First-principles data

With r2SCAN+D3(BJ), we obtain for a free-standing 2D crystal of tungsten sulfoselenide [No. 12] (1 layer) an ionization energy of 5.57 eV.
Calculations on a free-standing 2D crystal of tungsten diselenide with r²SCAN yield a mean in-plane Young's modulus of the sheet of 124.1 N/m.
With PBEsol, we obtain for the (11-20) surface of Mg3HgS2Te2 [No. 156] (4.3 Å film) a mean distance to the nearest neighbour of 2.478 Å, a distance between the film's outermost nuclei of 3.244 Å and a shortest distance between two atoms of 2.372 Å.
Calculations on La4Au2CuAgAl12 [I4mm] with vdW-DF-cx yield an energy of formation of -0.55 eV/atom.